PET-OMAD-S (machine-learned potential) gives tetragonal MgZnSe$_{2}$ in P-4m2 an energy of mixing from ZnSe and MgSe in the F-43m structure of 15.08 meV/atom.